Task: estimate the ωB97X-D3(BJ) result for the gas-phase ligand exchange Ir(acac)(cod) + SiH2Cl2 → Ir(cod)Cl + SiH2ClOC(CH3)(CHC(CH3)(O)) (acac: acetylacetonate, cod: 1,5-cyclooctadiene).
Answer: bond length r(Ir–O) (reactant 1, reacting bond) 2.06 angstrom, first-reactant Mayer bond order for the Ir–O bond that undergoes reaction 0.87, Ir Hirshfeld charge (first reactant) 0.20 e, length of the reacting Si–Cl bond in the second reactant 2.04 angstrom, Mayer's bond order for the reacting silicon-chlorine bond in the second-listed reactant 1.18 and Hirshfeld charge of the silicon atom in the second reactant 0.35 e